With HSE06 hybrid DFT, we obtain for YTa3O6 in P6322 a calculated smallest direct band-gap energy E<sub>g</sub>,dir of 2.45 eV and a calculated band gap including spin-orbit coupling of 2.24 eV.
Calculations on Li<sub>2</sub>Ga<sub>3</sub>N<sub>3</sub>H<sub>2</sub> in R3m with HSE06 hybrid DFT yield a calculated smallest direct band-gap energy E<sub>g</sub>,dir of 3.48 eV, a density of 4.17 g/cm³ and a formation energy with respect to competing phases of 51 meV atom⁻¹.